First-principles data

Crystal & Case & Theory & Remark & Result \\
\hline
pristine W(110) & reaction HfCl4 → HfCl3* + Cl* at a full inhibitor layer of butanethiol (bound by BuSH → C4H9S* + ½ H2; 6.1 per nm²), less one molecule per cell,, 1.48 nm² surface unit cell & rev-vdW-DF2//r2SCAN+rVV10 & not checked against measurements; the inhibitors move aside, over an unknown barrier; the reference layer relaxed to a lower form & E(adsorbed products) − E(separated reactants) -0.63 eV \\
amorphous SiO$_{2}$ with 4.1 OH per 100 Å² of surface & reaction CoCp(CO)2 → Co(C5H5)(CO)* + CO (CoCp(CO)2 = dicarbonyl(cyclopentadienyl)cobalt) at a full inhibitor layer of acetic acid (bound by AcOH + OH* → C2H3O2* + H2O; 3.4 per nm²), less one molecule per cell,, 1.45 nm² surface unit cell & optB88-vdW//r2SCAN+rVV10 & not checked against measurements; one patch of a glass that a learned potential made; the slab has a lower form & E(adsorbed products) − E(separated reactants) 1.17 eV; overall reaction energy, separated reactants to separated products 1.42 eV \\
amorphous HfO2 with 6.7 OH per nm² & reaction C4H11O3Si* + H2O → Si(nBu)(OH)3 + OH* at a full inhibitor layer of butyltrihydroxysilane (bound by Si(nBu)(OH)3 + OH* → SiC4H11O3* + H2O; 4.2 per nm²), 1.19 nm² cell & optB88-vdW//r2SCAN+rVV10 & r2SCAN+rVV10 missed its lab check on layers' densities and losses; one patch of a glass that a learned potential made; the reference surface relaxed to a lower form & E(adsorbed products) − E(separated reactants) -0.19 eV; overall reaction energy, separated reactants to separated products 1.34 eV; energy of desorption of the volatile product 1.54 eV \\
TiN(111), with a full layer of O in the places of the next N, and H on one O in three, carrying the product of O-H* + Ru(dmbd)(CO)3 → O-Ru(CO)3(dmbd·H)* & reaction Ru(CO)3(dmbd·H)* + H2 → Ru(CO)2(dmbd·H)(H2)* + CO, 0.93 nm² cell & RPBE//r2SCAN+rVV10 & not checked against measurements; a structure isn't fully relaxed & E(adsorbed products) − E(separated reactants) -0.02 eV; energy of desorption of the volatile product -0.11 eV \\